First-principles data

PBEsol run on Ta₄InC₂As [No. 187], P atom occupying an As lattice site, 1-in-4 replacement finished: density of states within about 0.4 eV of the Fermi energy = 0.368 states/eV per atom
r2SCAN+D3(BJ)-ATM run on intermetallic Rh₇Ga [No. 225], Zn atom occupying a Ga lattice site, 1-in-4 replacement finished: substitution energy = 0.68 eV
r2SCAN+D3(BJ) run on Ga3Al2B3P8 [P222], neutral P vacancy (next to 1 B), 32-atom cell, from the pure elements finished: formation enthalpy = 3.09 eV
r2SCAN run on barium lanthanum antimonide (BaLa₅Sb₆) [No. 12], (010) surface, 20.8 Å thick (remark: doubtful: the cells may differ in a second way, such as a distortion that only some of them made, so their differences needn't come from the stated change) finished: density of states within about 0.2 eV of the Fermi energy = 0.261 states/eV per atom
PET-OMAD-S (machine-learned potential) run on ZrTiSe₂Te₂ [No. 156], neutral Zr vacancy defect, relative to the pure elements, supercell of 24 atoms (remark: doubtful: it includes the strain energy of another functional's geometry) finished: formation enthalpy = 4.78 eV
HSE06 run on Zn₂SiO₅ [No. 8], Al atom occupying a Zn lattice site, 1-in-8 replacement finished: theoretical maximum gap around the Fermi energy = 3.538 eV, theoretical ε(lowest unoccupied) − ε(highest occupied) = 3.538 eV, total spin magnetic moment of the cell = 1 Bohr magnetons, maximum local spin moment = 0.501 Bohr magnetons
PET-OMat-S (machine-learned potential) run on Y₆CuSe₃S₂ [No. 12] finished: volume = 23.0 Å³/atom
HSE06 run on TiSi2 [P3212], Bi substituting for Si, 1 in 18 finished: substitution energy = 2.08 eV
PBEsol run on barium strontium niobium oxide (Ba₃SrNb₂O₉) [No. 164], Y atom occupying a Ba lattice site (12-fold site), 1-in-9 replacement finished: substitution energy = 0.99 eV
SOGGA run on Hf6Ta2C5N3 [Pm], neutral Hf vacancy (site 6 of 6), 32-atom cell, from the pure elements (remark: doubtful: it includes the strain energy of another functional's geometry) finished: formation enthalpy = 7.10 eV
r2SCAN run on Mg2RuH6 [Fm-3m], neutral Mg-on-Ru antisite, 72-atom cell, from the pure elements (remark: doubtful: it includes the strain energy of another functional's geometry) finished: formation enthalpy = 3.84 eV
PET-OMat-S (machine-learned potential) run on intermetallic Co₂Pt₂NiAl [No. 99] finished: wavenumber of the lowest-lying optical phonon at the Brillouin zone centre (negative if imaginary) = 74.68 cm-1